Simulation summary

low-density amorphous structure of InGaZnO4 at 5.53 grams per cubic centimetre, O atom (bonded to 2 In and 1 Ga; 2.87 Å from the defect) at an O vacancy holding one H (charge -1; as H on metal; the missing O was bonded to 1 In and 2 Ga; nearest metals Ga at 1.6 Å, In at 2.1 Å, Ga at 2.5 Å, Zn at 3.4 Å and In at 3.5 Å) | HSE06 on r2SCAN geometries (remark: such values missed their lab check; a learned potential made the glass; metals trap two of the electrons, and in HSE06 such forms are almost never as stable as charge +1; includes a lasting rearrangement of the glass) | quadrupole coupling C_Q of ¹⁷O 5.22 MHz